Crystal	Space group	Theory	Shear modulus (Hill average) [GPa]	Young's modulus (Hill average) [GPa]	Elastic constant C11 [GPa]	Elastic constant C12 [GPa]	Elastic constant C13 [GPa]	Elastic constant C33 [GPa]
Ti2IrGa3	R-3m	PET-OMat-S (machine-learned potential)	79.55	202.3	228.7	92.25	102.0	289.2